1. monoclinic Mg2Ba2Sb3 [C2/m], n-type carriers: HSE06 + SOC thermopower at 300 K for a doping level of 1e+21 cm⁻³ -8 uV/K
2. tetragonal TiZrMg [P4/nmm]: r2SCAN number of electrons per f.u. not assigned to any atom 0.07